DFT results

At the r2SCAN+rVV10 level, the reaction Se-Se + H2S → Se-SH + H-Se of one molecule with one Se-Se bond in vitreous GeSe2 (at one 2.34 Å bond picked for a low transition state and for a low product, with the attacked Se bonded to 1 Se and 1 Ge, and the leaving Se to 1 Se and 1 Ge at an angle of 101° to the bond, in the product) (remark: a learned potential made the glass) shows a partial charge of the attacked selenium from Bader analysis of -0.10 e, an atoms-in-molecules (AIM) net charge of the leaving selenium of -0.17 e, a Bader charge of the molecule-derived S of -0.12 e and an AIM charge on the hydrogen atom being transferred of -0.04 e.